v2-sregTM predicts that PbSnS2 (space group Amm2) (on the lattice of PbSnSe2) (remark: doubtful) has a hole eff. mass (directional harmonic avg.) of 0.346 m_e. r2SCAN predicts that tetragonal Li₂AlBSe₄ (space group No. 82) has a θD from the mean sound velocity of 307.4 K. LDA gives monoclinic C₆H₄BClF₃AsO₂ (space group No. 15) an electron band mass of 3.77 m_e. PBEsol predicts that orthorhombic CoPtZrSi₂ (space group No. 22) has a ΔHf of -0.91 eV atom⁻¹. r2SCAN predicts that monoclinic Co₃AgCu₄ (space group No. 8) (strained +3.38% in shear between [100] and [010]) has a nearest-neighbor distance averaged over all atoms of 2.447 Å, a min. Co–1NN distance of 2.349 Å and a d_max from Co to its first coordination shell of 2.789 Å. r2SCAN predicts that Sc2PdSi2 (space group C2/m) (+1.2% uniaxial strain along [001]) (remark: doubtful: the average over energy may be far from the value at the Fermi level itself, and can even change the other way) has a DOS near EF (about ±0.2 eV) of 0.680 states/eV per atom. r2SCAN predicts that orthorhombic BaCoO₂ (space group No. 67) (-1.5% equibiaxial strain in (010)) has a magnetization M of 0.00 μ_B/atom. MS-B86bl predicts that β-niobium subcarbide has a DOS near EF (about ±0.2 eV) of 0.416 states/eV per atom. r2SCAN gives tetragonal Co₂AlSn (space group No. 123) (P4/mmm ordering, 67% unlike pairs) a magnetization M of 0.34 μ_B/atom. PBEsol+DMFT gives tetragonal Ta₂MoPd₉ (space group No. 123) (+2.4% equibiaxial strain in (001)) a calculated band gap Eg of 0.00 eV. rVV10 predicts that monoclinic ZrPtS₄ (space group No. 12) has a hole eff. mass (directional harmonic avg.) of 0.824 m_e and an energy relative to the ordered P2/m structure of -18.02 meV/atom. PBEsol predicts that rhombohedral Sc₂Al₃BN₆ (space group No. 146) (+3% (0001) biaxial strain, out-of-plane dimension fixed) (remark: doubtful) has a hole eff. mass (directional harmonic avg.) of 1.907 m_e.